{"compound": "nickel cobalt oxide Ni4CoO8", "space_group": "C2/m", "method": "HSE06, of the electrons alone, at long wavelengths", "optical index n": 2.659, "optical birefringence": 1.013}
{"compound": "HfZrN", "space_group": "Pmn21", "method": "r²SCAN", "calculated density [g/cm^3]": 9.98, "ΔE vs. competing phases [meV/atom]": 3, "cohesive energy Ec [eV per atom]": 7.01, "N(EF) [per eV per atom]": 0.41}
{"compound": "La-Ni-In compound LaNi3In6", "space_group": "Pmmn", "method": "r2SCAN, with independent particles", "optical constant k of the film at 193 nm": 2.18, "film RI at 193 nm": 0.88}
{"compound": "cesium molybdenum bromide Cs3Mo2Br9", "space_group": "P6_3/mmc", "method": "r2SCAN+U+rVV10", "shear elastic modulus [GPa]": 8, "Young modulus [GPa]": 21}
{"compound": "tetragonal scheelite VBiO4", "method": "r2SCAN+rVV10", "bulk modulus K [GPa]": 145, "lab value": "VBiO4 (C2/c): bulk modulus 150 GPa"}
{"compound": "tantalum nitride Ta4N5", "space_group": "I4/m", "method": "GGA-PBEsol", "calculated density [g/cm^3]": 13.30, "ΔE vs. competing phases [meV/atom]": 29, "N(EF) [per eV per atom]": 0.17}
{"compound": "CdGe2O5", "space_group": "P-1", "method": "HSE", "magnetic moment per atom [μ_B/atom]": 0.0}
{"compound": "AuZnCuSiTe4", "space_group": "I-4", "method": "r2SCAN+rVV10", "shear elastic modulus [GPa]": 23, "Young modulus [GPa]": 61}
{"compound": "HfAs", "space_group": "Fm-3m", "method": "r²SCAN", "bulk modulus K [GPa]": 134}
{"compound": "yttrium indium nitride YInN2", "space_group": "Pna2_1", "method": "r2SCAN with independent particles and HSE06's gap, at 589 nm", "birefringence Δn at 589 nm for a photon energy below the direct gap": 0.039, "index of refraction at λ = 589 nm (if hν is below the direct bandgap)": 2.53}
{"compound": "Zr2La2O7 pyrochlore", "method": "HSE", "largest principal value of the lattice thermal conductivity tensor at 300 K (HSE06, phonon BTE) [W m-1 K-1]": 2.10}
{"compound": "ordered Mg0.25Zn0.75Se", "space_group": "I-42m", "method": "r2SCAN+rVV10", "lattice contribution to the thermal conductivity at 300 K, maximized over direction (Boltzmann equation, r2SCAN functional) [W m-1 K-1]": 13.09}
{"compound": "spinel SnInCuS4", "space_group": "Imma", "system": "(110) facet", "method": "r2SCAN+rVV10", "remark": "may be polar", "γ_surf [J m-2]": 0.7}
{"compound": "hafnium titanium carbide Hf2TiC3", "space_group": "P-3m1", "method": "r²SCAN", "ΔHf [eV per atom]": -1.0}
{"compound": "WMo5", "space_group": "Cmmm", "method": "linear response in r2SCAN", "λep": 0.39}
{"compound": "Sc2TeI2", "space_group": "R-3m", "method": "r2SCAN+rVV10, from the Fermi surface", "mean plasma energy ħω_p [eV]": 2.96}